First-principles data

formula & system & theory & shortest distance from the central rhenium atom to a ligand bromine atom [angstrom] & longest Re–Br distance from the central atom to a ligand [angstrom] & smallest Br–Re–Br valence angle [deg] & ∠(Br–Re–Br)_max [deg] \\
\hline
gaseous ReBr5⁻ & quartet, anion of: rhenium pentabromide & ωB97X-D3(BJ) & 2.378 & 2.463 & 89 & 163 \\